1. CaCo2P2 (P4/nmm, #129): HISS theoretical bandgap energy 0.0 eV
2. PdAu12Ag3 (P4/mmm, #123): DFT-r2SCAN near-Fermi-level density of states (DOS, window half-width ≈ 0.4 eV) 0.294 states/eV per atom
3. NaCa3Bi2H (Immm), (100) surface, 9.2 Å film: DFT-HSE06 theoretical bandgap energy 0.4 eV
4. Sc3Ge4 (Cmcm, #63), Ge_i× defect, Ge-rich limit, 42-atom supercell: DFT-PBEsol formation enthalpy 1.6 eV
5. Hf3Ti2Se10 (C2/m, #12), freestanding sheet, 2-layer slab: HISS ionisation energy 6.1 eV
6. BaPd2GeAs (I4/mmm, #139), Ge_As× defect, 30-site supercell, all Δμ = 0 relative to the elemental phases: SevenNet-0 (machine-learned potential) formation enthalpy 0.3 eV
7. MnCo2Ga8 (Cmmm, #65): DFT-r2SCAN theoretical bandgap energy 0.0 eV
8. Zr2S3 (P-31c, #163), Xe_i× defect, 40 atoms per supercell: DFT-HSE06 near-Fermi-level density of states (DOS, window half-width ≈ 0.4 eV) 0.362 states/eV per atom
9. AgCu4Al2 (I4/mmm, #139), (100)-oriented surface, film 6.0 angstroms in thickness: DFT-r2SCAN (remark: doubtful: the cells may differ in a second way, such as a distortion that only some of them made, so their differences needn't come from the stated change) surface energy per unit area 1.6 J m⁻²
10. YSiO (R-3m, #166), (11-20)-oriented surface, film 7.5 angstroms in thickness: HISS ionisation energy 3.9 eV
11. Mg3Cd3La8Ge2 (I4/mmm): PET-OMAD-S (machine-learned potential) G_VRH 12.47 GPa, Young's modulus (Voigt–Reuss–Hill average) 34.18 GPa, highest zone-center phonon frequency of the computed cell 189.1 cm⁻¹, mixing enthalpy with respect to P4/mmm Mg3La4Ge and P4/mmm Cd3La4Ge -4.359 meV per atom, ν_VRH 0.371, polycrystalline longitudinal sound velocity 3.143 km s⁻¹
12. Mg2NiAl3 (P63/mmc, #194): DFT-HSE06 bulk elastic modulus 87 GPa
13. Sr2IrCoSi2 (P-4m2), Pt substituting for Ir, 1 in 4: DFT-PBEsol near-Fermi-level density of states (DOS, window half-width ≈ 0.4 eV) 0.532 states/eV per atom
14. Ti5TaN6 (C2/m), (010) surface, 13.5 Å film: DFT-PBEsol theoretical bandgap energy 0.0 eV
15. Ac2SiBr2, freestanding sheet: N12 theoretical max. energy gap near E_F 0.517 eV, theoretical energy gap between occupied and unoccupied states 0.517 eV
16. YPd3Au4 (Immm), (100) surface, 5.9 Å film: r²SCAN+SOC near-Fermi-level density of states (DOS, window half-width ≈ 0.2 eV) 0.420 states/eV per atom
17. Ba2Zn3In4Sn (P-4m2): rev-vdW-DF2 (remark: doubtful: it includes the strain energy of another functional's geometry) formation enthalpy -0.4 eV atom⁻¹
18. Y4CTe2 (C2/m, #12), (110)-oriented surface, film 10.9 angstroms in thickness: DFT-HSE06 theoretical bandgap energy 0.0 eV
19. SnGe2 (C2/m, #12): DFT-r2SCAN minimum interatomic distance excluding H atoms 2.449 Å
20. CaScTaIr2 (I-4m2, #119), (100)-oriented surface, film 6.5 angstroms in thickness: DFT-PBEsol near-Fermi-level density of states (DOS, window half-width ≈ 0.2 eV) 1.010 states/eV per atom
21. Ti3CoIr2Rh3Al3 (Imm2): DFT-PBEsol V/N 14 Å3/atom
22. Nb2TiC3 (C2/m, #12), Vac_C× defect (site 1 of 2), 36-site supercell, all Δμ = 0 relative to the elemental phases: TM (remark: doubtful: it includes the strain energy of another functional's geometry) formation enthalpy 0.3 eV
23. La3Pd8Cu (Cm, #8), Vac_La× defect (next to 1 Cu, 3 La and 12 Pd), 36-site supercell, all Δμ = 0 relative to the elemental phases: DFT-r2SCAN formation enthalpy 2.4 eV
24. Zr2Sn3S5Se5 (P3m1), neutral Se vacancy (site 1 of 5), 45-atom cell: r²SCAN+D3(BJ) average displacement of first-nearest-neighbor atoms away from the defect site 0.056 Å, greatest distance moved by any host atom 0.561 Å
25. Ba3Zn4Ge2 (C2/m, #12), (110)-oriented surface, film 8.2 angstroms in thickness: DFT-r2SCAN near-Fermi-level density of states (DOS, window half-width ≈ 0.2 eV) 0.592 states/eV per atom
26. Au5Zn4Ge (P4/mmm, #123): HSE12s near-Fermi-level density of states (DOS, window half-width ≈ 0.2 eV) 0.204 states/eV per atom
27. CaRu2CP (Cmcm, #63): PET-OMat-S (machine-learned potential) (remark: without LO-TO splitting) maximum zone-center phonon frequency (no LO-TO splitting) 875 cm⁻¹
28. Pb4SnSe2Te3 (C2/m), (010) surface, 4.4 Å film: SevenNet-l3i5 (machine-learned potential) surface energy per unit area 0.1 J m⁻²
29. In3GaSb4 (Cm, #8), Sn_Sb defect (site 6 of 8), 1 in every 24 substituted: DFT-PBEsol theoretical energy gap between occupied and unoccupied states 0.000 eV
30. MgCdSe2 (P-4m2, #115), As_Se defect, 1 in every 16 substituted: DFT-r2SCAN length of lattice vector a 4.258 Å, unit-cell parameter c 6.078 Å, doped-site bond distance d_avg, averaged over the 4 nearest neighbours 2.624 Å, volumetric strain based on volume per atom 0.125 %
31. Hf2Ti2S5Se3 (Pm), Bi substituting for Se (site 1 of 3), 1 in 6: rVV10 ΔE_sub 2.2 eV
32. TiCuSn4 (P4/mcc), (101) surface, 4.2 Å film: DFT-HSE06 theoretical bandgap energy 0.0 eV